Calculated properties

amorphous InGaO_x (In/Ga = 2/1), In atom (bonded to 6 O; 3.98 Å from the defect) at an O vacancy with one H 4.4 Å away (charge +1; as H on metal; the missing O was bonded to 1 In and 2 Ga; the metals nearest to the vacant site are Ga at 2.1 Å, Ga at 2.5 Å, In at 2.7 Å, In at 3.1 Å and Ga at 3.2 Å) / r²SCAN (remark: such values missed their lab check, which had only other elements; a learned potential made the glass) / quadrupole coupling C_Q of ¹¹⁵In: 124 MHz / field-gradient asymmetry η: 0.54
hexagonal La2O3(0001) hydroxylated to 10.0 OH groups/nm², surface O atom (bonded to H and 3 La; donating an H bond to O; 0.8 Å below the adsorbate-free surface's top heavy atom) beside reacted HCOOH (split into CHO2 (on La) and H (on O)), surface coverage 0.83 nm⁻² / PBEsol ΔSCF on r2SCAN+rVV10 geometries (remark: its lab check passed, but had no case like this; one of several forms of this termination; the surface is metastable, as it has a lower form; the substrate's O line converged slowly; other products may be lower; a little less sure, as it converged slowly) / core-level O 1s binding-energy shift (relative to the substrate's own line): 1.57 eV
amorphous multicomponent oxide with In, Ga and Zn cations in a mole ratio of 2:3:1, O atom (bonded to 2 In and 1 Ga; 2.78 Å from the defect) at an O vacancy holding two H (charge +2; as one H on metal and a hydroxyl; the missing O was bonded to 1 In, 2 Ga and 1 Zn; nearest metals Ga at 1.8 Å, Ga at 2.3 Å, In at 2.4 Å, Zn at 2.8 Å and Ga at 3.4 Å) / LAK on r2SCAN geometries (remark: such values missed their lab check; a learned potential made the glass) / quadrupole coupling C_Q of ¹⁷O: 4.37 MHz
solid Y(C12H19N2)3 (C12H19N2 has SMILES CC(C)N=C(C#CC1CC1)[N-]C(C)C), hypothetical molecular crystal built by substitution in the Ho analogue's structure, P-1, 2 f.u. in the primitive cell, crystallographic disorder replaced by an ordered arrangement / rev-vdW-DF2 / density: 1.192 g/cm³
Ni(111) surface, no adsorbates or surface termination groups, reaction Ti(NMe2)4 → Ti(NMe2)3* + NMe2* (dissociative adsorption), 0.83 nm² surface cell / RPBE//r2SCAN+rVV10 (remark: not checked against measurements) / adsorption energy before reaction (negative if bound): 1.39 eV / reaction energy (from the separated reactants to the product): 1.45 eV / reaction energy (from the separated reactants to the product, at the best site found): 1.22 eV
gaseous S(O)H2, name: dihydridooxosulfur / G0W0@ωB97X-D3(BJ)//ωB97X-D3(BJ) (remark: not checked against measurements) / binding energy of occupied level 6 (counted from the highest, with levels of like energy grouped): 23.4 eV / binding energy of occupied level 7 (counted from the highest, with levels of like energy grouped): 31.8 eV
amorphous multicomponent oxide with In, Ga and Zn cations in a mole ratio of 1:3:2, Ga atom (bonded to 4 O; 3.68 Å from the defect) at interstitial H (charge +1; as a hydroxyl; nearest metals Ga at 2.4 Å, In at 2.6 Å, Ga at 2.7 Å, Zn at 2.9 Å and Ga at 3.2 Å) / LAK on r2SCAN geometries (remark: such values missed their lab check; a learned potential made the glass) / quadrupole coupling C_Q of ⁷¹Ga: 22.5 MHz
monoclinic HfO2 (No. 14), copper interstitial paired with a substitutional lanthanum impurity at the hafnium site, +1 charge state, S = 1/2, symmetry close to C1 / PBEsol on HSE06 geometries / net spin on all the Cu atoms: 0.50 electrons / net spin on all the Hf atoms: 0.00 electrons / net spin on all the La atoms: 0.00 electrons / net spin on all the O atoms: 0.50 electrons
unsupported 6-cation-layer HfO2 (111) slab cleaved from the monoclinic P21/c phase, unpassivated slab, 1 Ti in place of Hf per 49 Å² in-plane cell, dopants in the innermost layers / LDA on r2SCAN+rVV10 geometries (remark: not checked against measurements) / solution energy (taking up rutile TiO2 and giving off monoclinic HfO2): 0.260 eV per Ti / magnitude of the change on doping in the vacuum-level step: 0.18 eV
Sc- and Mo-codoped o-ZrO2 (Pca2₁), Sc at 12.5% and Mo at 6.25% of the cation sublattice, stress-free, one Zr26Sc4Mo2O64 SQS, monodomain, 1 = long axis, 3 = polarization direction with fluorite as the nonpolar reference / r2SCAN+rVV10 (remark: not checked against measurements) / piezoelectric constant e33: -2.00 C/m² / piezoelectric constant e31: -2.50 C/m² / piezoelectric constant e32: -2.24 C/m² / piezoelectric constant e15: -0.42 C/m² / piezoelectric constant e24: 0.67 C/m²
TiN(111), with a full layer of NH in the places of the next N, band of the bend of NH bonded to three Ti (9 modes per cell) at the reacting site after the step N-H* + MoO2Cl2 → N-MoO2Cl* + HCl, 0.9 nm² cell / rev-vdW-DF2 (remark: such values missed their lab check in r2SCAN+rVV10; an idealized termination; the product may have lower forms) / harmonic wavenumber (intensity-weighted mean): 667 cm-1
amorphous Ga-Zn oxide (Ga:Zn = 1:5), Zn atom (bonded to 4 O; 3.40 Å from the defect) at interstitial H (charge -1; as H on metal; nearest metals Zn at 1.6 Å, Zn at 1.6 Å, Zn at 2.8 Å, Zn at 2.9 Å and Zn at 3.2 Å) / r²SCAN (remark: not checked against measurements; a learned potential made the glass; usually not the lowest form at this charge; includes a lasting rearrangement of the glass; without the cell's charged background, about 0.2 eV higher per unit of positive charge; with the core hole its sign may differ) / initial-state Zn 1s binding-energy shift (relative to its element's mean in the defect-free film): -0.22 eV / initial-state Zn 1s binding-energy shift (relative to the same atom without the defect): -0.19 eV
gaseous Ru(allyl)Br(CO)2, name: (allyl)bromodicarbonylruthenium / G0W0@ωB97X-D3(BJ)//ωB97X-D3(BJ) (remark: not checked against measurements) / binding energy of occupied level 1 (counted from the highest, with levels of like energy grouped): 8.4 eV / binding energy of occupied level 2 (counted from the highest, with levels of like energy grouped): 8.9 eV / binding energy of occupied level 3 (counted from the highest, with levels of like energy grouped): 9.5 eV / binding energy of occupied level 4 (counted from the highest, with levels of like energy grouped): 10.3 eV / binding energy of occupied level 5 (counted from the highest, with levels of like energy grouped): 10.7 eV / binding energy of occupied level 6 (counted from the highest, with levels of like energy grouped): 10.8 eV
protonolysis reaction ScCl2I(g) + HI(g) → ScClI2(g) + HCl(g) / CCSD(T)//ωB97X-D3(BJ) (remark: the same calculation in ωB97M-V missed its lab check on transition metals' reaction enthalpies) / reaction enthalpy at 298 K: 8.5 kJ/mol
Ni2Al3 intermetallic (No. 164), nitrogen interstitial, P_NH3 = P_H2 = 1 bar, solid solution only, compounds not considered / r2SCAN+rVV10 on rescaled r2SCAN geometries (remark: not checked against measurements; the lowest interstitial has a host atom off its site, which may take a high barrier to reach; in the undisturbed crystal it would dissolve less, bind to vacancies more strongly and perhaps move faster) / log10 of the solubility in N atoms per host atom (100 °C): -14.4 / log10 of the solubility in N atoms per host atom (400 °C): -7.1 / log10 of the solubility in N atoms per host atom (800 °C): -3.5
C_Se–V_Se complex with both defects in the same Se plane of free-standing monolayer 2H-MoSe2 / HSE06 (remark: a lower bound, as the guest's own compounds aren't counted; not checked against measurements) / formation energy when neutral (Mo-rich, with C from graphite): 4.04 eV / formation energy when neutral (Se-rich, with C from graphite): 6.35 eV